First-principles data

Task: estimate the r²SCAN+rVV10//rev-vdW-DF2 result for CH₂NH₂* → CH₂* + NH₂* on Al-terminated NiAl(100) (remark: not checked against measurements).
Answer: reaction energy E_rxn, non-interacting separate adsorbates -1.26 eV

Q: What does optB88-vdW//rev-vdW-DF2 give for the surface reaction O₃(ads) → O₂(ads) + O(ads) on Cp-covered Rh(211) (1.7 Cp nm⁻²) (simulation cell of 1.78 nm² in the surface plane) (remark: not checked against measurements; an adsorbed state may be short-lived; it may split as it lands; the search may have missed a lower arrangement of the layer)?
A: The reaction energy E_rxn, non-interacting separate adsorbates is -2.88 eV.

Q: What does RPBE//rev-vdW-DF2 give for the surface reaction IrO(CH₂CHCHCH₂)_ads → Ir(CH₂CHCHCH₂)_ads + O_ads on single-crystal Ir(100) (remark: this method puts whole depositions too far uphill)?
A: The reaction energy E_rxn, non-interacting separate adsorbates is -0.27 eV.

Task: estimate the r²SCAN+rVV10//rev-vdW-DF2 result for the reaction HfH(NH2)CpCl* → HfH(NH2)Cl* + (Cp)* on Hf/N-terminated HfN(100) (remark: this method puts whole depositions too far uphill).
Answer: reaction energy E_rxn, non-interacting separate adsorbates 0.77 eV

Task: estimate the r²SCAN+rVV10//rev-vdW-DF2 result for the dissociation step *Al(CH₃)₂F → *Al(CH₃)F + *CH₃ on the (111) facet of Pt (remark: this method puts whole depositions too far uphill; a bond is so stretched that an adsorbate may be little more than its pieces).
Answer: reaction energy E_rxn, non-interacting separate adsorbates -0.43 eV